{"formula": "H_i in a-InGaZnO4", "case": "charge +1, as a hydroxyl whose O is bonded to Ga at 1.95 Å, In at 2.31 Å, In at 2.37 Å, with the next O 1.86 Å from H", "xc": "r²SCAN", "remark": "a learned potential made the glass; this method's wavenumbers just missed their lab check", "harmonic vibrational frequency of the O-H stretch [cm^-1]": 3395, "O–H bond length [Å]": 0.983, "net charge on H by Bader partitioning [e]": 0.61}